{"compound": "ScNi₂Si₂ (scandium nickel silicide)", "space_group": "I4/mmm, No. 139", "method": "PBE", "electronic DOS in a window of about ±0.4 eV centered on the Fermi energy [states/eV per atom]": 0.644}